the reaction Ru(dmpd)2* → Ru(CH3C(CH)CHC(CH2)CH3)(dmpd)* + H* on Ru(0001) precovered with 5.0 H per nm², 1.59 nm² cell, dmpd: 2,4-dimethylpentadienyl by harmonic transition-state theory on rev-vdW-DF2 (remark: this method missed its lab check on clean surfaces' barriers; the search may have missed a lower arrangement of the layer; the barrier may be too low, as DFT didn't follow the whole path; any barrier to entering the layer is left out; no saddle, as the path falls straight to the products; may be too fast, as any rise to the separated fragments isn't counted) -> log10 of the reactive sticking coefficient at 300 °C, neglecting site blocking by the layer 0.0